| compound | symmetry | system | functional | remark | result |
|---|---|---|---|---|---|
| Sn2Ge5Si | Aem2, No. 39 | - | PBE+D3 | - | computed band-gap energy 0.00 eV |
| WMoN2 | Cc | - | r²SCAN | - | a 5.740 Å; lattice parameter b 10.04 Å; unit cell dimension c 5.658 Å; crystal density 12.54 g/cm3; mean nearest-neighbour distance 2.155 Å; interaxial angle β in the conventional cell 90.01 degrees |
| Ga2AlP3 | P3m1, No. 156 | +1% biaxial strain in the (0001) plane | r²SCAN | - | ΔE vs. the undeformed cell 2.521 meV/atom; mean in-plane normal stress in the tension-positive convention 1.996 GPa |
| BiSbSTe2 | R3m, No. 160 | -2% biaxial strain in the (0001) plane | PBE+D3(BJ) | without LO-TO splitting | ω_max(Γ) 214 1/cm |